Simulation summary

Formula & Space group & Theory & E$_f$ [eV/atom] \\
\hline
LaYCr$_2$O$_8$ & I$\bar{4}$m2 & r²SCAN+U & -2.77 \\
RbCaCeCl$_6$ & P$\bar{3}$1c & r²SCAN+U & -2.61 \\
RbKLiAs & R3m & r²SCAN+rVV10 & -0.50 \\
CsCoZrSe$_3$ & P2$_1$/m & r²SCAN+rVV10 & -1.28 \\
BaAlF$_5$ & C2/c & DFT-r2SCAN & -4.02 \\
YSc$_2$Ir$_9$ & R$\bar{3}$m & DFT-r2SCAN & -0.60 \\
CrMnFeAs & F$\bar{4}$3m & DFT-r2SCAN & -0.01 \\
ZrNiCuIn & F$\bar{4}$3m & DFT-r2SCAN & -0.38 \\